{"compound": "neodymium-doped ZrO2 in the polar Pca2_1 phase, Nd on 12.5% of cation sites with compensating V_O on 3.12% of O sites", "system": "fully relaxed, one Zr28Nd4O62 special quasirandom structure (SQS), single-domain, x_1 along the long axis and x_3 along P, with P referenced to fluorite", "method": "HSE06 hybrid DFT", "remark": "not checked against measurements; the polar phase is strongly distorted", "e33 [C/m²]": -0.04, "e31 [C/m²]": -0.36, "e32 [C/m²]": -0.61, "e15 [C/m²]": 0.14, "e24 [C/m²]": 0.76}
{"compound": "TiCl2 + H⁺ + 2e⁻ channel in the electron ionization of gas-phase TiHCl2", "method": "CCSD(T)//ωB97X-D3(BJ)", "remark": "not checked against measurements", "minimum energy thermochemically required for the reaction at 0 K [eV]": 16.11}